Calculated properties

According to RPBE//rev-vdW-DF2, the reaction HCOOH* → CHOH* + O* on Mo(321) precovered with 5.4 I per nm² (1.11 nm² cell) (remark: the layer rearranges into a higher form than its reference, and a lower one may exist) has a reverse reaction barrier with respect to separately adsorbed products of 1.07 eV and a ΔE_TS relative to the clean surface (gas-phase reference for both) of 1.19 eV.